Calculated properties

ωB97X-D3(BJ) run on encounter complex for gas-phase conversion of HfH₂I₂ and BH₃ into HfH₃I and BH₂I by ligand exchange, spin multiplicity 1 finished: Hf-I distance (bond that the reaction breaks) = 2.66 Å, Hf-I Mayer bond order (bond that the reaction breaks) = 1.23, B-H distance (bond that the reaction breaks) = 1.26 Å, B-H Mayer bond order (bond that the reaction breaks) = 0.65, Hf-H distance (bond that the reaction forms) = 2.08 Å, Hf-H Mayer bond order (bond that the reaction forms) = 0.31